GeTi2SnO8 (R3m) | AM05 (remark: doubtful: it includes the strain energy of another functional's geometry) | E_form -2.21 eV atom⁻¹
tetrataenite (NiFe), (110) slab, slab thickness = 5.3 Å | DFT (PBE) | surface energy σ 2.34 J/m²
Mo1 N2 Si1 (P3m1) | MS2 | near-Fermi-level density of states (DOS, window half-width ≈ 0.4 eV) 0.126 states/eV per atom
Mo1 S1 Se3 W1 (Cm), 2D form, thickness 1 layer | DFT-LDA (remark: doubtful) | electron effective mass m* 0.51 mₑ